Calculations on β-Si3N4 (0001) (7.3 Å film) with HSE06 yield an electron affinity of 3.36 eV. In experiments on Si3N4 (amorphous), the electron affinity is 2.1 eV. Calculations on a neutral As-on-Hg antisite in HgZn4As3 [P4/mmm] (32-atom cell, from the pure elements) with WC (remark: doubtful: it includes the strain energy of another functional's geometry) yield a ΔEf of 0.82 eV. Calculations on monoclinic Au3Ag [C2/m] with PET-OMat-S (machine-learned potential) yield a V/N of 17.9 A^3/atom. With SCAN, we obtain for a neutral Mo vacancy defect (next to 6 S) in hexagonal MoSSe [P-6m2] (24-atom cell, from the pure elements) (remark: doubtful: it includes the strain energy of another functional's geometry) a ΔEf of 6.73 eV. With PBE, we obtain for orthorhombic Ga2Al2PN3 [Fmm2] a lattice parameter a of 6.704 Å, a b of 6.796 Å, a cell parameter along the c axis of 9.281 Å, a ρ_calc of 4.185 g/cc, a nearest-neighbor distance averaged over all atoms of 1.991 Å and a smallest interatomic separation of 1.921 Å. With PBEsol, we obtain for tetragonal ZrTi3NbN5 [I4mm] a mean density of states in a window of roughly ±0.4 eV centred on EF of 0.403 states/eV per atom. Calculations on an atomically thin sheet of 2H-SnS2 [P-3m1] (4 layers) with LDA yield a valence band maximum below the vacuum level of 6.78 eV. Experiment gives SnS2 (P-3m1) an ionisation energy of 6.44 eV (single crystal, 300 K, slight surface contamination, possible band bending, XPS). Calculations on an atomically thin sheet of monoclinic Sn2S3Se [Cm] (1 layer) with r2SCAN+D3(BJ) (remark: doubtful) yield an average electron effective mass of 0.36 m0. Calculations on Ga3Al2BAsSb5 [Cm] with r²SCAN (remark: doubtful: it includes the strain energy of another functional's geometry) yield an E_form of -0.10 eV per atom. With r²SCAN, we obtain for P substituting for O in CsIO3 [R3m] (1 in 27) a total magnetization of the cell of 1 μB and a maximum spin magnetic moment on a single atom of 0.408 μB. Calculations on monoclinic Ga2Al3InP4As2 [Cm] with GFN1-xTB (tight binding) yield a V/N of 22.5 A^3/atom. Calculations on monoclinic Ga4SeS2Te3 [Cm] with SevenNet-0 (machine-learned potential) (remark: doubtful: it includes the strain energy of another functional's geometry) yield an alloy formation enthalpy from the Cm parent compounds Ga4Se3Te3 and Ga4S3Te3 of 10.17 meV per atom.